{"compound": "KCuF3", "space_group": "Pm-3m", "system": "neutral hydrogen at an interstitial site (H(i)), 40-atom cell, from the pure elements", "method": "LDA", "remark": "doubtful: it includes the strain energy of another functional's geometry", "formation energy [eV]": 1.60}
{"compound": "Mo7RuN8", "space_group": "P3m1", "system": "substitutional fluorine impurity at the nitrogen site (FN) (site 4 of 4), 1 in 16", "method": "GGA-PBEsol", "electronic density of states near the Fermi level (within about 0.4 eV) [states/eV per atom]": 0.467}
{"compound": "TaMo3SSe7", "space_group": "P3m1", "system": "neutral S interstitial, 36-atom cell", "method": "r2SCAN+D3(BJ)", "electronic density of states near the Fermi level (within about 0.4 eV) [states/eV per atom]": 0.270}
{"compound": "CuGeAsSe", "space_group": "R3m", "system": "(11-20) slab, 3.9 Å film", "method": "vdW-DF2", "remark": "doubtful: it includes the strain energy of another functional's geometry", "E_surf [J m⁻²]": 0.36}
{"compound": "C15 TiCo2", "space_group": "Fd-3m", "system": "substitutional zinc impurity at the titanium site (ZnTi), 1 in 8", "method": "optB86b-vdW", "electronic density of states near the Fermi level (within about 0.4 eV) [states/eV per atom]": 1.409}
{"compound": "LaPd2Sn2", "space_group": "C2/m", "method": "r²SCAN", "cell parameter a [Å]": 6.469, "unit-cell parameter b [Å]": 6.823, "unit cell dimension c [Å]": 6.003, "ρ [g/cm3]": 8.462, "average nearest-neighbour interatomic distance [Å]": 2.788, "β (conventional cell) [deg]": 119.2}
{"compound": "C40 VSi2", "space_group": "P6_422", "system": "(11-20) slab, 7.6 Å film", "method": "rMS-RPBEl", "electronic density of states near the Fermi level (within about 0.2 eV) [states/eV per atom]": 0.615}
{"compound": "Bi2Te2Se", "space_group": "P21/m", "system": "(010) surface, 6.5 Å film", "method": "HSE12s", "remark": "doubtful: it includes the strain energy of another functional's geometry", "E_surf [J m⁻²]": 0.26}